r²SCAN+rVV10 gives the reaction N-H* + B(NMe2)3 → N-B(NMe2)2* + HNMe2 (first ligand exchange) on β-Si3N4(0001) slab with 6.0 NH2 and 6.0 NH surface sites per nm² (1.50 nm² cell) a newly formed B–N bond distance in the final state of 1.44 Å.
r²SCAN+rVV10 gives the reaction B(C2H5)3(g) → B(C2H5)2* + C2H5* (dissociative adsorption; B(C2H5)2 goes to the N atom and C2H5 to the Al atom) at two bonded surface atoms (bare Al and bare N) on bare AlN (10-10) surface (1.23 nm² cell) a newly formed B–N bond distance in the final state of 1.47 Å and a newly formed C–Al bond distance in the final state of 2.01 Å.